First-principles data

## PtHfO4 (Cmmm)
r2SCAN results
volume: 11.8 Å^3/atom

## CaYO2F (R3m)
r2SCAN results
density ρ: 3.92 g cm⁻³
atomization energy per atom: 6.20 eV/atom

## SrLa2Si2S2(10-17) (R-3m)
PBEsol results
surface energy per unit area: 0.68 J/m²

## BaO3 (Aea2)
r2SCAN results
r2SCAN electronic dielectric constant: 2.98

## NaTiOF3 (P21/c)
HSEsol results
calculated E_gap: 4.44 eV

## InSbSe3 (Pnma)
r2SCAN results
high-frequency dielectric constant: 10.64

## ScAlO3 (Pna21)
r2SCAN results
formation energy: -3.54 eV/atom

## Ag2HgSiTe4 (I-4)
r2SCAN results
density ρ: 6.26 g cm⁻³
E_hull (compound itself excluded from the hull): -4 meV per atom
atomization energy per atom: 2.63 eV/atom

## RhIrS3 (R-3), temperature: 600, bands: hse06, carriers: electrons, doping: 19
strained cells' stresses (r²SCAN+rVV10) results
P-wave modulus M as provided to AMSET: 290 GPa

## Be2AlF7(10-10) (P312)
r2SCAN results
surface energy per unit area: 0.70 J/m²

## Lu5In5Te8Se2 (R-3m)
r2SCAN results
density ρ: 6.83 g cm⁻³
E_hull (compound itself excluded from the hull): 52 meV per atom

## BaAg8 (P4/mbm)
r2SCAN results
density ρ: 8.22 g cm⁻³
atomization energy per atom: 2.82 eV/atom
D(EF): 0.377 per eV per atom